We ran PET-OMat-S (machine-learned potential) on HfTi$_{3}$CrC$_{5}$ (space group R3m, no. 160) (-1.5% biaxial strain in the (0001) plane) and found that its energy relative to the unstrained cell is 7.488 meV/atom and its mean in-plane stress, positive in tension is -7.850 GPa.
When HfScCu$_{2}$Si$_{2}$ (space group P2$_{1}$/m, no. 11) is calculated with DFT-PBEsol, the density of states within about 0.4 eV of the Fermi level is 0.449 states/eV per atom.
When Fe2PtPd3Ni2 (space group Pmmm) is calculated with DFT-PBEsol, the magnetic moment is 1.1 μB per atom.
When LaAgAuGa$_{2}$ (space group P4/nmm, no. 129) is calculated with DFT-HSE06, the volume is 21 Å³ per atom.